We ran one-shot HSE06 on r2SCAN+rVV10 orbitals and geometries on an unsupported 8-cation-layer (101) slab cleaved from ferroelectric o-HfO2 (Pca21) (c-axis polarization, 3 HF added to each side of the slab, in-plane cell area 36 Å²) (remark: not checked against measurements; includes the effect of the field from its faces' net charge; it may have no barrier to the lower form; only metastable) and found that its surface excess energy per unit area relative to the parent crystal and gaseous HF at 0 K, averaged over both sides is -0.614 J m-2 and its ΔE vs. bulk m-phase (P21/c) and free HF at 0 K is -102.4 meV per cation.

When the gas-phase oxidative addition Ru(PhEt) + HBr → RuH(PhEt)Br (PhEt: ethylbenzene) is calculated with ωB97M-V//ωB97X-D3(BJ) (ωB97X-V for some structures) (remark: this method missed its lab check on transition metals' reaction enthalpies), the ΔH_rxn at 298 K is -249.7 kJ/mol, the Gibbs free energy of reaction at 100 °C and 1 bar is -189.8 kJ/mol, the Gibbs free energy of reaction at 200 °C and 1 bar is -173.1 kJ/mol, the Gibbs free energy of reaction at 300 °C and 1 bar is -156.3 kJ/mol and the Gibbs free energy of reaction at 400 °C and 1 bar is -139.5 kJ/mol.

When a Zn atom (bonded to 4 O; 3.10 Å from the defect) at interstitial H (charge -1; as H on metal; nearest metals In at 1.9 Å, Ga at 1.9 Å, Zn at 2.6 Å, Ga at 2.8 Å and Zn at 3.1 Å) in a-InGaZnO (In:Ga:Zn = 1:4:1) is calculated with HSE06 on r2SCAN geometries (remark: such values missed their lab check; a learned potential made the glass; usually not the lowest form at this charge; includes a lasting rearrangement of the glass), the C_Q(⁶⁷Zn) is 16.9 MHz.

We ran HSE06 hybrid DFT on the Zr_In–O_i complex in bixbyite In2O3 (charge-state-specific ground-state geometry) (remark: not checked against measurements) and found that its change in charged-state formation energy at EF = VBM, q = -1, hydrostatic ΔV/V = -1.5% is 116 meV, its change in charged-state formation energy at EF = VBM, q = -1, hydrostatic ΔV/V = +1.5% is -114 meV, its ΔEf at -2% biaxial strain in the (001) plane, lowest-energy defect orientation, q = -1, EF = E_VBM is 144 meV, its ΔEf at +2% biaxial strain in the (001) plane, lowest-energy defect orientation, q = -1, EF = E_VBM is -175 meV, its formation enthalpy change of the defect in charge state -1 with uniaxial loading along [110] to -1% strain, preferred orientation, Fermi energy at the valence-band edge is -6 meV and its formation enthalpy change of the defect in charge state -1 with uniaxial loading along [110] to +1% strain, preferred orientation, Fermi energy at the valence-band edge is -56 meV.

We ran r2SCAN meta-GGA on an O atom (bonded to 4 Zn; 3.43 Å from the defect) at an O vacancy (charge +2; the missing O was bonded to 4 Zn; nearest metals Zn at 1.9 Å, Zn at 2.0 Å, Zn at 2.2 Å, Zn at 2.5 Å and Zn at 3.4 Å) in a-InGaZnO (In:Ga:Zn = 1:1:4) (remark: such values missed their lab check; a learned potential made the glass; includes a lasting rearrangement of the glass; the sign means little, as η is near 1) and found that its ¹⁷O quadrupole coupling constant (C_Q) is -2.17 MHz and its quadrupole asymmetry parameter η is 0.92.

When the reaction HBr(g) → HBr(surface, split or whole) on HBr-adsorbed rutile SnO2(110) (surface density 1.6 HBr nm⁻², no preadsorbed species) (1.29 nm^2 surface supercell) is calculated with HSE06//r2SCAN+rVV10 (remark: not checked against measurements; sensitive to the slab's thickness), the mean differential reaction energy over the range from zero to this coverage is -2.32 eV and the average reaction energy from 0.8 per nm² to this coverage is -2.37 eV.

When the band of the O-H stretch of weakly hydrogen-bonded OH bonded to Si (the 2nd highest in wavenumber of 3 such; one mode per cell) at the reacting site after the step Zr-O-H* + HfCl4 → Zr-O-HfCl3* + HCl (earlier: ZrCl4 binds at O-H and loses Cl as HCl, then H2O replaces the grafted group's Cl with OH, releasing HCl (three times)) on α-cristobalite SiO2(101) surface with 4.9 single silanol groups per nm² (supercell cross-section 1.6 nm²) is calculated with GGA-PBEsol (remark: not checked against measurements; the product may have lower forms; rough, from few k-points), the in-plane infrared intensity Ix + Iy per cell is 500 km/mol.

When the ligand transfer F* + SiHCl(CH3)2 → Cl* + SiHF(CH3)2, which hands Cl to a top Al atom (originally bonded to 5 F) on α-AlF3(11-20) (1.39 nm^2 surface supercell) is calculated with HSE06-D3(BJ)//r2SCAN+rVV10 (remark: not checked against measurements; the ligand ends on another atom), the energy of the separated products relative to the separated reactants is -0.12 eV and the energy of the desorbed gaseous product relative to its adsorbed state is 0.56 eV.

When a Zn atom (bonded to 4 O; 3.92 Å from the defect) at interstitial H (charge -1; as a hydroxyl; nearest metals Zn at 2.3 Å, Zn at 2.4 Å, Zn at 2.7 Å, In at 2.7 Å and In at 3.0 Å) in a-InZnO (In:Zn = 2:1) is calculated with r2SCAN meta-GGA (remark: such values missed their lab check; a learned potential made the glass; it may ionize in a larger cell; metals trap two of the electrons, and in HSE06 such forms are almost never as stable as charge +1), the C_Q(⁶⁷Zn) is -15.8 MHz and the quadrupole asymmetry parameter η is 0.83.

We ran B2GP-PLYP-D3(BJ)//ωB97X-D3(BJ) on the gas-phase dissociation SbMe2(NiPr2) → SbMe2 + NiPr2 (remark: not checked against measurements) and found that its dissociation energy at 0 K is 2.22 eV.

We ran LAK on r2SCAN geometries on an O atom (bonded to 3 In at 2.09 to 2.12 Å) in a-InGaO (In:Ga = 3:1) (no defects, quench #7) (remark: such values missed their lab check; a learned potential made the glass) and found that its ¹⁷O quadrupole coupling constant (C_Q) is 3.06 MHz.

When the C_O–F_O complex in α-Al2O3 (space group #167) (charge-state-specific ground-state geometry) is calculated with DD-r2SCAN (remark: the spin is unsure; the supercell may bias an open shell's anisotropy; not checked against measurements), the gradient of formation energy against tensile biaxial strain, (001) plane, charge +1, p-type limit (EF at VBM) is -61 meV/%, the strain sensitivity of the defect formation energy under [100] uniaxial tensile stress, signed minimum over orientations (q = +1, Fermi level at VBM) is -26 meV/% and the strain coefficient of the formation energy (tension positive) for uniaxial loading along [100] with free lateral relaxation, most positive over orientations, charge +1, Fermi level at EV is -17 meV/%.

When oxygen vacancy near the a-La2O3/a-SiO2 interface (1.6 Å deep in the a-SiO2 layer measured from interface 1, bonded to 2 Si) is calculated with HSE06 hybrid DFT (remark: one site in one model; a metastable level; the defect moves or rebonds away from this site; a nearby site is lower; a lower state of another sort isn't counted; not converged with the cell's size; this method missed its lab check), the trap energy ET − EV for the +2/+1 transition, with respect to the a-La2O3 valence band is 4.34 eV, the (+2/+1) charge transition level below the CBM of amorphous La2O3 is 0.38 eV, the trap energy ET − EV for the +2/+1 transition, with respect to the a-SiO2 valence band is 6.38 eV and the (+2/+1) charge transition level below the CBM of amorphous SiO2 is 1.09 eV.

When GaSb (F-43m) with Cd replacing 1.56% of the Ga atoms (2.7×10²⁰ cm⁻³) (periodically repeated neutral impurity, at the pure host's r2SCAN+rVV10 lattice constants, SOC not included) is calculated with r2SCAN meta-GGA (remark: not checked against measurements), the distance of the Fermi level below the top of the valence band when as many holes are added to the undoped host's rigid bands is 0.163 eV and the electronic density of states at EF from the undoped band structure, held rigid with the same number of valence band holes is 2.6e+21 per eV per cm³.

We ran r2SCAN+rVV10 on a free-standing (110) film of 6 cation layers cut from tetragonal (P42/nmc) Hf0.5Zr0.5O2 (indexed on a 3.6 × 3.6 × 5.2 Å cell, Hf and Zr in alternate planes, with 1 × (O added as a peroxide) on each face per 26 Å² cell) (remark: not checked against measurements; it may have no barrier to the lower form; only metastable) and found that its E − E_min (E_min: lowest energy found for this film) is 134 meV per cation.

We ran ωB97M-V//r2SCAN+rVV10 on the etch step (*N)SiF3 + HF(g) + HF(g) → *NH + HF(g) + SiF4(g) (HF breaking the last Si-N back bond, with a second HF as the proton's relay; once the site has reacted with 2 HF) on amorphous Si3N4 with 4.3 NH2 and 4.3 NH per nm² (one Si at the site coordinated before the step to F at 1.58, 1.58 and 1.58 Å and N at 1.67 Å, 1.16 nm² simulation cell) (remark: r2SCAN+rVV10 missed its lab check on barriers; a higher saddle may lie on the way; its edge-sharing tetrahedra may be unusually reactive; one patch of a glass that a learned potential made; one site of one small amorphous model; the surface is metastable, as it has a lower form) and found that its activation energy Ea, referenced to the adsorbed state is 1.39 eV, its ETS − E_separated reactants is -0.16 eV, its Ea,rev (from the adsorbed products) is 0.92 eV and its overall barrier height with desorption, max(Ej − Ei) for state j after state i is 1.45 eV.

We ran rev-vdW-DF2 on the band of the antisymmetric C-H stretch of CH3 bonded to C (mixed with the C-H stretch of CH bonded to two C and two Mo; one mode per cell) at the reacting site after the step Pt(MeCp)Me3 → Pt(MeCp)Me2* + Me* on bare Mo(110) (1.1 nm² cell) (remark: other bonds also changed, which the equation doesn't show; the product may have lower forms) and found that its average length of the stretching bonds is 1.103 Å.

We ran RPBE//rev-vdW-DF2 on H(ads) on WSi2(112) (tetragonal, Si termination, Si precoverage 7.2 nm⁻²) (cell cross-section 1.24 nm^2) (remark: the same calculation in rev-vdW-DF2 missed its lab check on clean surfaces; the surface itself rearranges; an adsorbed state may be short-lived) and found that its formation energy w.r.t. H2 gas is -0.31 eV and its adsorption energy relative to that on the clean surface (positive = destabilized) is 0.21 eV.

When vacancy-mediated Mg diffusion in cubic RhAl (space group #221) (replacing rhodium, with a rhodium-site vacancy as its partner) is calculated with optB86b-vdW on r2SCAN geometries (remark: not checked against measurements; an upper bound; activation energies built on it missed their lab check), the 3D migration barrier is 3.50 eV and the peak energy of the highest impurity–vacancy exchange step, measured from the most strongly bound impurity–vacancy pair is 1.45 eV.

We ran rev-vdW-DF2 on CH3/D0_23-ZrAl3(110) (Al-terminated) and found that its ΔZPE of adsorption is 0.13 eV, its sum of net atomic Bader charges over the adsorbate is -0.72 e, its adsorption-induced work function shift Δφ for a surface area of 1.47 nm² per adsorbate is 0.09 eV and its largest harmonic frequency of the adsorbed species is 3000 cm-1.

We ran rev-vdW-DF2 on a bilayer of H-WSTe (Te-W-S from the bottom) on H-WSTe (S-W-Te from the bottom) sliding from AbA BaB to AbA CbC stacking (registry given bottom first, anions in caps) (remark: not checked against measurements) and found that its lattice constant set equal to that of the freestanding monolayer is 3.346 Å.

We ran HISS on S on N's site with added H near the interface of SiO2 on the polar faces of GaN (Ga-face GaN(0001)/SiO2, interface no. 1, 3.9 Å on the GaN side) (remark: one site in one model; the same calculation in HSE06 missed its lab check) and found that its trap energy ET − EV for the +2/0 transition, with respect to the GaN valence band is 3.09 eV.

When an In dangling bond (backed by two P and one O) with added OH near the interface of Al2O3 on In-terminated InP(001) (0.3 Å into the InP from interface 2, the lower cation-terminated (001) face of InP against Al2O3) is calculated with HISS (remark: one site in one model; the site was built around H, so may be tight; a lower structure may be missing; the passivant also bonds to other atoms; not checked against measurements), the OH binding energy (positive = bound) vs. the free radical, charge state 0 before and after is 4.29 eV.

When Au_Si in 4H-SiC (4H polytype, charge -2, spin 1/2, on the hexagonal site of Si, about Cs symmetry, nucleus: Si with 4 C at 1.80 to 1.91 Å, 3.07 Å from the atom with the most spin, mean of 2 alike) is calculated with r2SCAN on HSE06 geometries, the atomic spin population (Voronoi partitioning) is 0.008 electrons.

When β-Ga2O3 (C2/m) with P on 4.17% of the Ga sites (1.6×10²¹ cm⁻³) (periodic array of neutral dopants, site beside 4 O, at the undoped r2SCAN lattice, site symmetry m, no spin-orbit coupling) is calculated with HSE06 on r2SCAN geometries (remark: not checked against measurements; another form is close in energy, and other methods may prefer it), the VBM shift upon doping, with host-core alignment is 0.012 eV, the Bloch character retained by the valence band edge is 78 % and the P character of the VBM is 0.2 %.

We ran HSE06+D3(BJ) on V_O near the amorphous-Al2O3/SnO(001) interface (a-Al2O3, distance to interface 2: 6.1 Å, site coordination: 3 Al, EF = E_VBM(SnO), reference: O2 molecule) (remark: one site in one model; a lower structure may be missing; not checked against measurements) and found that its defect formation energy in charge state +2 is 5.01 eV.

When an intermediate of the gas-phase reaction Ti(N(CH3)2)4 + Si(NH2)4 → Ti(N(CH3)2)3(NH2) + Si(NH2)3(N(CH3)2) (singlet, with both the old and the new bonds; second reactant: a molecular model of an amino group; surface modeled: silicon nitride) is calculated with ωB97M-V//ωB97X-D3(BJ) (remark: not checked against measurements), the relative enthalpy ΔH at 298 K (isolated reactants taken as zero) is -13.5 kJ/mol.

When Ag at the Σ9 (221)[1-10] symmetric tilt boundary in face-centred cubic Rh (replacing Rh, 1.15 solute atoms per nm²) is calculated with r2SCAN meta-GGA, the shortest Ag-Rh contact is 2.69 Å, the net Bader charge of the Ag solute atom is 0.05 e and the expansion normal to the boundary relative to the clean boundary is 0.03 Å.

We ran harmonic transition-state theory on rev-vdW-DF2 on the reaction Hf(NH2)Cp2Cl2* → Hf(NH2)Cp2Cl* + Cl* on Hf/N-terminated HfN(100) (remark: this method missed its lab check on barriers; an adsorbate's ring lies on the surface, and has nearly left its metal) and found that its base-10 logarithm of the forward reaction rate constant in s⁻¹ at 200 °C is 7.5, its base-10 logarithm of the forward reaction rate constant in s⁻¹ at 300 °C is 8.4 and its base-10 logarithm of the forward reaction rate constant in s⁻¹ at 400 °C is 9.0.

When Mg occupying an Al site at the coincidence-site-lattice Σ5 (310)[001] symmetric tilt boundary in θ-CuAl2 (replacing Al at the most open boundary site, coverage of one solute atom per 0.91 nm²) is calculated with r2SCAN meta-GGA (remark: not checked against measurements), the segregation energy relative to a substitutional site in bulk CuAl2 (negative = favorable segregation) is -0.41 eV.

We ran HSE06 on r2SCAN geometries on an O atom (neighbours Ga at 1.87 Å (which has 4 O), Ga at 1.91 Å (4 O), Zn at 1.94 Å (4 O); 2.72 Å from the defect) at an O vacancy holding one H (charge 0; as H on metal; the missing O was bonded to 2 Ga and 1 Zn; nearest metals Ga at 1.6 Å, Zn at 1.8 Å, Ga at 3.0 Å, Zn at 3.3 Å and Ga at 3.4 Å) in a-GaZnO (Ga:Zn = 2:1) (remark: not checked against measurements; a learned potential made the glass; this form is never the stable one in HSE06) and found that its ¹⁷O a_iso is -115 MHz, its smallest-magnitude ¹⁷O A-tensor principal component is -100 MHz, its principal value of A(¹⁷O) with the second-largest magnitude is -101 MHz and its principal ¹⁷O HFCC (largest in magnitude) is -143 MHz.

When the gas-phase dissociative electron attachment e⁻ + ZnMe(tBu) → ZnMe + tBu⁻ is calculated with CCSD(T)//ωB97X-D3(BJ) (remark: not checked against measurements), the 0 K thermochemical threshold energy is 2.81 eV.